Simulation summary

Q: What does PBEsol give for an ordered alloy with Zn on 1 of 16 Ru sites in Ru (P63/mmc) (neutral Ru15Zn cell of symmetry P-6m2, in tension along [0001], other stresses relaxed) (remark: not checked against measurements; earlier instabilities weren't tested; the pure host has one before its peak)?
A: The ideal tensile strength (first maximum of the true stress) is 34.2 GPa, the engineering strain corresponding to the ideal tensile strength is 13.8 % and the change in ideal tensile strength relative to the pure host is -28.3 %.

Task: estimate the r2SCAN result for a periodically ordered alloy containing 1 Pd_W per 16 W lattice sites in wolfram (Im$\bar{3}$m, No. 229) (neutral W$_{15}$Pd supercell, space group Pm-3m, uniaxial tension along [100], transverse stresses relaxed) (remark: not checked against measurements; earlier instabilities weren't tested).
Answer: ideal tensile strength (first maximum of the true stress) 24.7 GPa, engineering strain corresponding to the ideal tensile strength 15 % and change in ideal tensile strength relative to the pure host -23.7 %